Calculated properties

Calculations on MgZnTeSe in R3m with phonons at Γ and the response to a field (r²SCAN+rVV10) yield a static permittivity, as AMSET was given it of 8.4 and a polar phonon's effective energy of 33 meV.

With phonons at Γ and the response to a field (r²SCAN+rVV10), we obtain for Bi$_{3}$ScS$_{6}$ in P2$_{1}$/m (temperature: 600, bands: hse06, carriers: holes, doping: 19) a static permittivity, as AMSET was given it of 55.3 and a polar phonon's effective energy of 27 meV.